Computed values

Ba2ZnPN (P21/m) by HSE06 -> theoretical VBM–CBM gap 1.44 eV
Y4ScSb5 (I4/m) by HSE06 -> theoretical VBM–CBM gap 0.00 eV
KHg2SnBr8 (P-1) by HSE06 -> theoretical VBM–CBM gap 0.82 eV
NaYGe2Br8 (P-1) by r2SCAN+rVV10 -> theoretical VBM–CBM gap 2.98 eV